DFT results

rigid-ion Morse (force field) run on Ba2SrCaZr4O12 [I4/mmm] finished: volume = 14 Å3/atom
PET-OMAD-S (machine-learned potential) run on Zr2LiSb3 [P-4m2, #115] finished: volume = 22 Å3/atom